First-principles data

* aqueous [Cu(SO4)(H2O)5] complex, octahedral, doublet, ligand bound by 1 sulfuryl O; ligand, in any protonation state: sulfate: B3LYP-D4/C-PCM with no outer waters bond length from Cu to the ligand's sulfuryl O 1.966 Å, shortest Cu–O_w bond distance 2.033 angstrom, longest Cu–water bond distance 2.373 angstrom